Computed values

* Fm-3m Pt(111) on Pca21 HfO2(110), fit 2: r2SCAN+rVV10 shortest interatomic distance across the interface 2.07 angstrom, interface dipole potential step ΔV 1.62 eV
* Fm-3m Al(110) on P63/mmc InGaO3(11-20): r2SCAN+rVV10 shortest interatomic distance across the interface 1.78 angstrom, interface dipole potential step ΔV 0.559 eV
* P4/nmm ZrSiSe(001) on Ama2 Sr2GeSe4(010), lattice match 2: r2SCAN+rVV10 shortest interatomic distance across the interface 3.21 angstrom, interface dipole potential step ΔV 0.367 eV
* Fm-3m Al(110) on R-3m Ba3V2O8(01-12), lattice match 3: r2SCAN+rVV10 shortest interatomic distance across the interface 1.83 angstrom, interface dipole potential step ΔV 2.24 eV
* Fm-3m TaC(100) on C2/m Sc2Si2O7(010): r2SCAN+rVV10 shortest interatomic distance across the interface 2.21 angstrom, interface dipole potential step ΔV 0.897 eV
* Pnma NiGe(101) on Pnma BaSi2O5(100): r2SCAN+rVV10 shortest interatomic distance across the interface 1.98 angstrom, interface dipole potential step ΔV 2.37 eV
* Fm-3m NbN(100) on R-3c IrF3(11-20): r2SCAN+rVV10 shortest interatomic distance across the interface 2.00 angstrom
* Pnma Ni2Ge(001) on F-43m BP(110): r2SCAN+rVV10 shortest interatomic distance across the interface 2.01 angstrom, interface dipole potential step ΔV -0.685 eV
* P63/mmc Zr(10-11) on F-43m InP(110): r2SCAN+rVV10 shortest interatomic distance across the interface 2.47 angstrom, interface dipole potential step ΔV -0.954 eV
* P63/mcm Ta5N6(10-10) on Immm Rb2PtS2(001): r2SCAN+rVV10 shortest interatomic distance across the interface 2.44 angstrom, interface dipole potential step ΔV 3.75 eV
* P63/mmc Sm(0001) on P63/mmc WS2(0001): r2SCAN+rVV10 shortest interatomic distance across the interface 2.79 angstrom, interface dipole potential step ΔV -1.15 eV
* Pm-3m HoTl(110) on Pn-3m Cu2O(110): r2SCAN+rVV10 shortest interatomic distance across the interface 2.02 angstrom